First-principles data

When an In atom (bonded to 5 O at 2.04 to 2.24 Å) in amorphous ternary oxide containing indium and gallium in a mole ratio of 2 to 1 (defect-free, quenched sample 3) is calculated with r2SCAN (remark: such values missed their lab check, which had only other elements; a learned potential made the glass), the ¹¹⁵In quadrupolar coupling constant C_Q is -163 MHz and the η (EFG) is 0.49.